Calculated properties

When InAl<sub>2</sub>N<sub>3</sub> (P3m1, no. 156) (+3% [0001] uniaxial strain) is calculated with DD-RSH-CAM, the theoretical E<sub>g</sub>^dir is 2.275 eV.
We ran DFT-PBEsol on NiVF6 (R-3) (remark: not the ground state) and found that its lowest zone-center optical phonon frequency (negative if imaginary) is 113.2 cm^-1.
We ran r2SCAN-L on Pd<sub>7</sub>Ag (Fm-3m, no. 225) and found that its formation energy per atom is -0.02 eV atom⁻¹.
When LaHf<sub>2</sub>Hg<sub>3</sub>In<sub>6</sub> (C2/m, no. 12) is calculated with DFT-r2SCAN, the V/N is 23.1 Å3/atom.